Simulation summary

r2SCAN+rVV10 gives monoclinic Cs₂TlP₇ (20-1) [Cm] a surface energy per unit area of 0.26 J/m². Eliashberg theory (on r2SCAN's linear response, with PBEsol's spin-orbit correction) gives rhombohedral Ta₃Nb₃Sn₂ [R32] (spin-orbit: if heavy) a clean-limit coherence length of 3 nm, a r2SCAN pairing gap variation over the Fermi surface, with spin-orbit correction if any of 24 % and a λ × mean-squared phonon energy from r2SCAN (SOC correction included, if any) of 447 meV². DFT-r2SCAN predicts that orthorhombic Ca₂ZnAs₂ [Cmc2₁] (carriers: electrons, per-atom: 0.05) has a r2SCAN-calculated critical temperature for superconductivity at an electron doping level of 0.05 per atom of 1.9 K, a r2SCAN-based critical temperature for superconductivity in anisotropic theory under n-type doping of 0.05 electrons per atom of 2.4 K, a λ (r2SCAN, electron doping of 0.05 e/atom) of 0.57 and an Allen-Dynes logarithmic average frequency ωln for n-type doping of 0.05 carriers per atom, calculated with r2SCAN of 9.2 meV. DFT-r2SCAN predicts that tetragonal Mg₄CdS₅ [I4/m] has a mass per unit volume of 3.37 g cm⁻³, a decomposition energy ΔEd (compound minus competing phases) of 30 meV per atom and a cohesive energy per atom of 3.74 eV/atom. TASK gives tetragonal Cd₅OS₄ [I-4m2] a calculated TASK band gap indirectness (E_dir − Eg) of 0.00 eV. r2SCAN+rVV10 gives orthorhombic AgBiO₂ (111) [Aem2] a surface energy per unit area of 0.82 J/m². r2SCAN+U gives tetragonal Mg₄VO₅ [I4/mmm] (temperature: 300) (remark: without scattering by spins) a largest principal value of the r2SCAN+U BTE lattice thermal conductivity tensor at 300 K of 36.66 W/m·K, an average lattice thermal conductivity of the isotopically pure crystal at 300 K (BTE, r2SCAN+U) of 34.22 W/m·K, a BTE-calculated LTC along the a axis at 300 K using r2SCAN+U of 36.66 W/m·K, a lattice thermal conductivity along the b axis at 300 K (BTE, r2SCAN+U) of 36.66 W/m·K and a κph ∥ c (300 K, BTE, r2SCAN with Hubbard U) of 23.78 W/m·K. DFT-HSE06 gives Sr2Te7O16 [P3] a calculated direct gap Eg^dir of 4.54 eV, a calculated band-gap energy (incl. SOC) of 4.41 eV, a mass per unit volume of 4.69 g cm⁻³ and a decomposition energy ΔEd (compound minus competing phases) of 164 meV per atom. r2SCANh gives monoclinic Cs₂RbHf₃Ge₃SbO₁₆ [Pc] a heat of formation of -2.56 eV/atom. DFT-PBEsol gives ScZrN2 [P63/mmc] (wavelength: 633, thickness: 10) a red–green coordinate a* of -10, a b* color value (+ yellow, − blue) of 11, a CIELAB chroma of 15, a planar-surface αs of 59 %, a visible light transmittance of a film 10 nm thick of 34 % and a bandwidth of hyperbolic dispersion of 0.04 eV. r2SCANh gives NdTiSbO6 [P312] (remark: 4f levels left out) a calculated VBM–CBM gap of 4.43 eV. r2SCAN+rVV10 predicts that monoclinic Cu₂Ga₂Te₃Se [C2] has a shear elastic modulus of 29 GPa and an E of 75 GPa. DFT-r2SCAN gives cubic MgBe₃Se₄ [P-43m] a r2SCAN high-frequency relative permittivity of 5.24. In the lab, AgGaTe2 (chalcopyrite, I-42d) shows a band gap of 1.32 eV (300 K) and a density of 6.05 g/cm³ (X-ray). DFT-HSE06 gives orthorhombic AgGaTe₂ (silver gallium telluride) [Pna2₁] a calculated direct gap Eg^dir of 1.29 eV, a mass per unit volume of 5.81 g cm⁻³ and a decomposition energy ΔEd (compound minus competing phases) of -57 meV per atom. DFT-PBEsol predicts that orthorhombic CsBa₅Ta₄Nb₂O₁₈ [Pmmm] has a cell volume per atom of 13.5 Å³ per atom. phonons alone in r2SCAN, at 300 K predicts that trigonal Mg₂BeB₃CN [P3m1] (spin-orbit: if heavy) has a phonon-limited electrical resistivity at 300 K of 38.21 μΩ-cm and a r2SCAN electron mean free path at 300 K, including any spin-orbit correction of 8.7 nm. r2SCAN+rVV10 gives tetragonal HgTe (mercuric telluride) [P4₂/mnm] a magnetic moment of 0.00 μB per atom. r2SCAN+rVV10 gives CuAu-ordered InAlAs₂ (001) a surface energy per unit area of 1.02 J/m². DFT-r2SCAN gives Ca3Pd2O6 [C2/c] a shear elastic modulus of 50 GPa and an E of 132 GPa. r2SCAN+rVV10 gives LiCa5BiS2F10 [I4mm] a cell volume per atom of 14.9 Å³ per atom. r2SCAN+rVV10 gives cubic Ag₂ZnI₄ (silver tetraiodozincate) [Fd-3m] a shear elastic modulus of 9 GPa and an E of 25 GPa. DFT-HSE06 predicts that orthorhombic SnGeO₄ [Cmmm] has a calculated VBM–CBM gap of 3.06 eV. DFT-r2SCAN gives Cs3YBiSb [Pccm] a mass per unit volume of 4.32 g cm⁻³, a decomposition energy ΔEd (compound minus competing phases) of 11 meV per atom and a cohesive energy per atom of 2.62 eV/atom. r2SCAN+rVV10 predicts that Tl2Cu2SiTe4 [Ibam] has a bulk modulus B0 of 30 GPa. r2SCAN+U predicts that tetragonal CuBO₂ [I-42d] has a heat of formation of -1.75 eV/atom. r2SCAN+rVV10 gives orthorhombic GeTe₂ (germanium ditelluride) [Pna2₁] (treated as non-magnetic) a mass per unit volume of 5.43 g cm⁻³ and a cohesive energy per atom of 3.02 eV/atom. DFT-r2SCAN gives PtZn4 [I4/m] a current spin polarisation (positive for majority spin) of 0.00 %, a smallest principal plasma frequency of 6.34 eV, a plasma frequency maximized over polarization directions of 6.68 eV, a ρλ product of 12.7 10⁻¹⁶ Ω m², a resistivity–mean free path product along the most favorable axis of 12.3 10⁻¹⁶ Ω m² and a ρλ along the worst axis of 13.5 10⁻¹⁶ Ω m². r2SCAN+U predicts that monoclinic CaSnW₂O₈ (011) [C2] has a surface energy per unit area of 0.35 J/m². r2SCAN+rVV10 gives B2P2H10 [P1] a mass per unit volume of 1.11 g cm⁻³, a decomposition energy ΔEd (compound minus competing phases) of 38 meV per atom and a cohesive energy per atom of 3.19 eV/atom. DFT-r2SCAN predicts that rhombohedral Pd₂Be₃Si [R-3m] has a cell volume per atom of 10.7 Å³ per atom. DFT-r2SCAN gives Al3BC [P63cm] a cell volume per atom of 12.1 Å³ per atom. In experiments on C (diamond, Fd-3m), the cohesive energy is 712.3 kJ/mol. In experiments on C (pyrolytic carbon), the density is 2.2 g/cm³ (pyrolytic carbon, high-temperature CVD). DFT-r2SCAN predicts that 9R diamond (carbon) [R-3m] has a mass per unit volume of 3.53 g cm⁻³ and a cohesive energy per atom of 7.49 eV/atom.